With WC, we obtain for Sn2GePb7 (R3m) a mean density of states in a window of roughly ±0.2 eV centred on EF of 0.229 states/eV per atom.
With optB86b-vdW, we obtain for CoPt2 (Immm, no. 71) a mean density of states in a window of roughly ±0.2 eV centred on EF of 1.026 states/eV per atom, a mean Fermi velocity ⟨vF⟩ of 3.635 10⁵ m/s, a spin polarization P close to the Fermi level of -38.84 % and a maximum atom-resolved spin moment of 1.914 μB.